Calculated properties

Formula; Case; Functional; Distance between Gd and its nearest neighbor P in the 0 charge state [Å]; Gd off-site displacement, q = 0 [Å]
InP; indium-site gadolinium; r2SCAN+rVV10; 2.68; 0.16